| crystal | space group | case | theory | remark | surface formation energy [J/m^2] |
|---|---|---|---|---|---|
| WNi2Cu | P4/mmm | (110) surface, 3.8 Å film | LDA | - | 3.19 |
| TaNbWRu | F-43m | (110) surface, 6.7 Å film | PBEsol | - | 3.09 |
| Mg2RhSi | P63/mmc | (10-10) surface, 10.8 Å film | HSE03 | doubtful: it includes the strain energy of another functional's geometry | 1.67 |
| PtSnS(100) surface | Pca21 | 12.2 Å thick | SevenNet-0 (machine-learned potential) | - | 0.37 |
| Y2IrNi(010) surface | P21/m | 4.1 Å thick | vdW-DF | doubtful: it includes the strain energy of another functional's geometry | 1.55 |
| CaMg5As4(11-20) surface | P-3m1 | 4.3 Å thick | PET-OMAD-S (machine-learned potential) | - | 0.74 |
| NbN | I41md | (110) surface, 7.1 Å film | PBEsol | - | 3.09 |
| Sc2Zn3Al(10-10) surface | P63/mmc | 9.1 Å thick | MACE-MPA-0 (machine-learned potential) | - | 1.38 |